DFT (r2SCAN) gives an O vacancy (charge +1; the missing O was bonded to 4 Ga; nearest metals Ga at 1.8 Å, Ga at 2.2 Å, Ga at 2.2 Å, Ga at 2.3 Å and Ga at 3.4 Å) in non-crystalline Ga2O3 (remark: not checked against measurements; a learned potential made the glass; this form is never the stable one in HSE06) a square root of the second central moment of the full EPR spectrum due to In, Ga and H hyperfine interactions of 118.9 mT, a standard deviation of the full EPR spectrum due to In, Ga and H hyperfine splittings excluding the largest-contributing nucleus of 4.1 mT and a spin-density participation ratio normalised to a cell of about 180 atoms of 0.025. r2SCAN ΔSCF gives a Sn–F defect pair (Sn_Zn–F_O) in wurtzite zinc oxide (charge +1, atom: O with 3 Zn at 1.99 to 2.03 Å and 1 Sn at 2.09 Å, 2.1 Å from the defect) (remark: such values missed their lab check) an O 1s core-level binding energy shift from the defect-free crystal of 0.60 eV, an initial-state component of the oxygen 1s XPS chemical shift, referenced to the defect-free host of 0.81 eV and a screening contribution to the O 1s binding-energy shift with respect to the pristine crystal of -0.21 eV. r2SCAN on r2SCAN+rVV10 geometries gives a free-standing (-101) film of 8 cation layers cut from monoclinic (P21/c) Hf0.5Zr0.5O2 (Hf and Zr in alternate planes, with 3 NH3 taken up on each face per 35 Å² cell) (remark: not checked against measurements) an E_surf (mean of both faces, relative to the crystal and free NH3 at 0 K) of 0.3 J m⁻², an energy measured from the monoclinic (P21/c) bulk and a reservoir of free NH3 at 0 K of 75.7 meV per cation and a binding energy per adsorbed NH3 relative to the pristine film (negative for favorable binding) of -0.912 eV. r2SCAN+rVV10//rev-vdW-DF2 gives adsorbed cyclo-SiSiSi on the (321) surface of molybdenum (remark: the same calculation in rev-vdW-DF2 missed its lab check; an adsorbate's atoms are at most weakly bonded to each other) a reaction energy of formation from gaseous SiH4 and gaseous H2 of -3.77 eV. HISS + one-dimensional multiphonon theory with HSE06 coupling gives a vacancy of Si next to interstitial O in diamond cubic Si in Fd-3m (net spin 0 μB at charge 0 and 1 μB at charge -1) (remark: a lower electronic state was found; such values missed their lab check badly, and real capture can be far faster) a direct multiphonon-emission cross section for conduction-band electron capture at 300 K, q = 0 of 2.8e-15 cm². r2SCAN+rVV10 predicts that one adsorbed Cu atom at an A-type step (square microfacet) of Cu(111) with an alternating Cu–In step edge (remark: the adatom is metastable, as it's lower once it enters or rearranges the surface; the added element's arrangement is assumed) has an energy change for attachment to the step from the lower terrace, relative to the terrace site of -0.704 eV. PBEsol ΔSCF on r2SCAN+rVV10 geometries gives an N atom (in C9H24HfN3; bonded to 2 C and Hf; one of 2 alike) of the adsorbed product of the step O-H* + Hf(NEtMe)4 → O-Hf(NEtMe)3* + HNEtMe on amorphous SiO2 with 4.1 OH per nm² (coverage 0.69 per nm²) (remark: not checked against measurements; one small patch, and a learned potential made the glass; the surface is metastable, as it has a lower form; the product may have lower forms) a N 1s binding energy shift vs. N bound to 2 C and Hf in gaseous TEMAH of 0.50 eV. vdW-DF2 gives SiH3(NEt2) adsorbed on bare Rh(111) (coverage 1.01 per nm², reacted: split into SiC4H10N (on Rh) and 3 × H (on Rh), 3 Si-H bonds opened) a shortest Si-Rh bond length between adsorbate and surface of 2.32 angstrom. r2SCAN+rVV10 predicts that the etch step *NbCl3 + *Cl → NbCl4(g) (the Nb is an adatom, and takes Cl from the terrace) on Nb(110) with a terrace Cl density of 0.8 per nm² (1.23 nm^2 surface supercell) has a zero-point energy correction to the barrier height of -0.01 eV. ωB97M-V/C-PCM//B3LYP-D4 gives the Si-O bond-breaking step in wet etching of Al silicate by aqueous H3PO4 (cluster model Si(OH)3-OAl(OH)2(H2O)) (with 3 extra explicit water molecules and 1 M etchant, via an associative route) (remark: this method missed its lab check; the change with temperature is unreliable; the metal has fewer neighbors than in many solids, so may react far more easily than its film; the metal may hold too few waters; forms with a further bridge, which can be much lower, were left out) a common logarithm of the transition-state theory (TST) rate per bond per second in 1 molar etchant at 80 °C of 3.5 and a common logarithm of the transition-state theory (TST) rate per bond per second in 1 molar etchant at 160 °C of 3.0. PBE0-D3(BJ)//ωB97X-D3(BJ) predicts that the gas-phase ion-pair formation e⁻ + InMe2Br → InMe2⁺ + Br⁻ + e⁻ (remark: not checked against measurements) has a thermochemical threshold at 0 K of 6.33 eV. PBE0-D3(BJ)//ωB97X-D3(BJ) gives the gas-phase reaction e + RuCl(OH) → Ru(OH) + Cl⁺ + 2e (remark: not checked against measurements) a thermochemical threshold at 0 K of 17.22 eV.